At the RPBE on r²SCAN geometries level, the recoil ejection of SiH3 from the surface of Si(111), with one H on each top Si atom, then modified (added H: 5.2 per nm²) (outward momentum normal to the surface imparted to the entire SiH3 moiety, attached via 1 Si–Si bond with its Si lying 0.55 Å beneath the topmost atom, 1.15 nm² simulation cell, 0 K) (remark: the same calculation in r2SCAN missed its lab check on differences between elements' cohesive energies) shows a frozen-atom removal energy (to take neutral SiH3 far away with every atom frozen) of 2.63 eV.
According to HSE06 on r²SCAN geometries, the recoil ejection of GeH2 from the surface of (2×1)-reconstructed Si0.5Ge0.5(100) surface with one H bonded to each dimer atom and 2.4 HCl per nm² added afterward (COM kick to GeH2 along the outward normal, 2 Ge-Ge bonds to slab, group's Ge at depth 3.11 Å from topmost atom, A_cell = 1.22 nm², T = 0 K) (remark: not checked against measurements) has a frozen-atom removal energy (to take neutral GeH2 far away with every atom frozen) of 4.22 eV.